First-principles data

Q: What does DFT-LDA give for a 2D sheet of Bi2SeTe2 (two layers, parallel, Te over Bi) (remark: doubtful)?
A: The ionization energy is 5.76 eV.

Task: estimate the PBE+D3(BJ) result for a sheet of InS (two layers, parallel, S over a hollow).
Answer: ionization energy 6.11 eV

Q: What does HSEsol give for a 2D sheet of tin(IV) sulfide (two layers, parallel, S over Sn)?
A: The ionization energy is 7.35 eV.

Task: estimate the PBE+D3(BJ) result for a 2D sheet of cadmium(II) iodide (two layers, parallel, I over I).
Answer: ionization energy 6.25 eV

Task: estimate the r2SCAN meta-GGA result for a 2D sheet of tungsten disulphide (two layers, turned 180°, S over S).
Answer: ionization energy 5.67 eV

Q: What does PBEsol+D3 give for a 2D sheet of cadmium(II) chloride?
A: The ionization energy is 8.05 eV.

Q: What does DFT-LDA give for a 2D sheet of molybdenum disulphide (two layers, turned 180°, S over Mo)?
A: The ionization energy is 5.50 eV.

Task: estimate the HSE06 hybrid DFT result for a 2D sheet of MoSeTe (two layers, parallel, Te over Se) (remark: doubtful).
Answer: ionization energy 5.88 eV

Task: estimate the WC result for a 2D sheet of tungsten telluride (two layers, parallel, Te over Te).
Answer: ionization energy 4.74 eV

Task: estimate the PBEsol+D3(BJ) result for a 2D sheet of bismuth(III) sulfide (two layers, parallel, S over a deeper S).
Answer: ionization energy 5.83 eV

Task: estimate the DFT (PBE) result for a 2D sheet of GST124 (two layers, turned 180°, Te over Sb) (remark: doubtful).
Answer: ionization energy 3.94 eV

Q: What does DFT (PBE) give for a 2D sheet of platinum diselenide?
A: The ionization energy is 5.59 eV.

Task: estimate the rSCAN result for a 2D sheet of bismuth(III) telluride (two layers, parallel, Te over a deeper Te).
Answer: ionization energy 5.14 eV

Task: estimate the HSE06@PBE result for a 2D sheet of gallium(II) selenide.
Answer: ionization energy 6.33 eV

Task: estimate the r2SCAN meta-GGA result for a sheet of MoTe2.
Answer: ionization energy 5.01 eV

Task: estimate the PBE+D3(BJ) result for a sheet of InGaSe2 (two layers, parallel, Se over Ga) (remark: doubtful).
Answer: ionization energy 5.36 eV

Q: What does HSE06@PBE give for a 2D sheet of InGaS2 (two layers, parallel, S over Ga) (remark: doubtful)?
A: The ionization energy is 6.18 eV.